DFT results

Within r²SCAN+U, IrNiSr2O6 in C2/m is found to have a formation energy from the elements of -2.01 eV/atom.

Al2Mo9Si in P4_2/mmc was studied in r²SCAN, where its formation energy from the elements equals -0.28 eV/atom.

K2Ni3Te4 in Fmmm was studied in r²SCAN+rVV10, where its formation energy from the elements equals -0.50 eV/atom.

Within r²SCAN, CoRh2Zn in I-4m2 is found to have a formation energy from the elements of -0.09 eV/atom.

PdCa2BN2 in P4/mmm was studied in r²SCAN, where its formation energy from the elements equals -0.92 eV/atom.

Within GGA-PBEsol, Ru2ScSi2 in I4/mmm is found to have a formation energy from the elements of -0.81 eV/atom.

Y2SiI in R-3m was studied in r²SCAN, where its formation energy from the elements equals -1.05 eV/atom.

V3AsN in Cmcm was studied in GGA-PBE, where its formation energy from the elements equals -0.76 eV/atom.

Within r²SCAN, RhLi2As in F-43m is found to have a formation energy from the elements of -0.59 eV/atom.

Within r²SCAN, Mg3Sb in I4/mmm is found to have a formation energy from the elements of -0.16 eV/atom.

Hf2ThB6 in P6/mmm was studied in r²SCAN, where its formation energy from the elements equals -0.88 eV/atom.

ScNi5H4 in C2/m was studied in r²SCAN, where its formation energy from the elements equals -0.18 eV/atom.